DFT results

HfZr3Pd4Ge4 (Cm) / hybrid DFT (HSE06) / calculated band gap: 0.0 eV
TaSnPtS6 (Cm), free-standing 2D crystal, 1-layer / r²SCAN+rVV10 / cleavage energy: 0.3 J/m2
Sc5Ru4Ga (P4/mmm), V_Sc^0 defect (site 2 of 3), calculated in a cell of 40 atoms / DFT (r2SCAN) / density of states within about 0.4 eV of the Fermi level: 0.700 states/eV per atom
GaAl2N3 (P31m), C_N defect (next to 2 Al and 2 Ga), on 1 of 18 sublattice sites / DFT (r2SCAN) / net spin moment of the cell: 0.998 μB / largest spin moment on one atom: 0.331 μB
Ca2Ag (110) surface (Pnma), film thickness 5.3 Å / DFT-PBEsol (remark: doubtful) / density of states within about 0.2 eV of the Fermi level: 0.746 states/eV per atom
HfTiSi2O8 (P3), V_Si^0 defect (site 2 of 2), calculated in a cell of 36 atoms / DFT (LDA) / calculated widest gap near the Fermi level: 2.196 eV / calculated gap between filled and empty levels: 2.196 eV
Ti2Nb6GaB7 (Cm), far configuration / DFT (r2SCAN) / density of states within about 0.4 eV of the Fermi level: 0.288 states/eV per atom / interaction energy of the pair (negative for attraction): 0.032 eV
La2Ni4P3 (I-4m2) / DFT-PBEsol / formation energy: -1.0 eV/atom
Ba2Au4AlGe3 (P-4m2), Ba_i^0 defect, 30-atom supercell, elemental reference states / AM05 (remark: doubtful: it includes the strain energy of another functional's geometry) / formation energy: 2.5 eV
WMo2Ge6 (Fmmm), (100) surface, 7.0 Å film / DFT (r2SCAN) / surface energy: 1.8 J/m2
LaCr2Si2C (P4/mmm), Mn substituting for Cr, 1 in 8 / hybrid DFT (HSE06) / density of states within about 0.4 eV of the Fermi level: 0.298 states/eV per atom / spin polarisation near the Fermi level: 25.10 % / net spin moment of the cell: 18.55 μB / largest spin moment on one atom: 3.421 μB
PbCdS2 (P1) / DFT (r2SCAN) / lattice constant a: 4.035 Å / lattice constant b: 6.999 Å / lattice constant c: 10.70 Å
K2NbCl2Br4 (001) surface (C2/m), film thickness 11.8 Å / DFT-PBEsol / surface energy: 0.1 J/m2
Ba2Sc2Sb2P (100) surface (I4/mmm), film thickness 12.3 Å / TASK / calculated band gap: 0.0 eV
Hf2PdCu (P4/mmm), (110) surface, 6.9 Å film / DFT-PBEsol / work function: 4.0 eV
inverse perovskite Sr3SnO, P_O defect, on 1 of 7 sublattice sites / r²SCAN+D3(BJ)-ATM / substitution energy: 5.1 eV
Nb4ZnSnC2 (11-20) surface (P-6m2), film thickness 7.9 Å / hybrid DFT (HSE06) (remark: doubtful: it includes the strain energy of another functional's geometry) / surface energy: 2.3 J/m2
RhSb3S8 (R-3m) / LAK (remark: doubtful: it includes the strain energy of another functional's geometry) / formation energy: -0.3 eV/atom
TiNi5 (010) surface (Cmmm), film thickness 5.3 Å / EAM (force field) / surface energy: 1.8 J/m2
SnGe2 (I4_1/amd), In_Sn defect, on 1 of 10 sublattice sites / N12 / density of states within about 0.4 eV of the Fermi level: 0.171 states/eV per atom
WMo2VSe8 (Pmm2), W_Se^0 defect (next to 2 Mo and 1 V), calculated in a cell of 24 atoms / DFT (r2SCAN) / density of states within about 0.4 eV of the Fermi level: 0.070 states/eV per atom
Ba3Ca3As2P4 (P-62m) / DFT (r2SCAN) / lattice constant a: 8.072 Å / lattice constant c: 6.300 Å
Ag2Ga2SeTe3 (C2), P_Te defect (site 2 of 2), on 1 of 12 sublattice sites / OFR2 (remark: doubtful: it includes the strain energy of another functional's geometry) / substitution energy: 0.8 eV
In2Al3PAs4 (I-4m2), neutral As interstitial, 30-atom cell, from the pure elements / DFT-PBEsol / formation energy: 2.6 eV